First-principles data

Crystal, Case, Method, Remark, Energy of mixing from Sb2Se3 and Sb2Te3 as such sheets [meV/atom]
Sb₂Te₂Se, 2D sheet, PBE, doubtful: it includes the strain energy of another functional's geometry, -5.093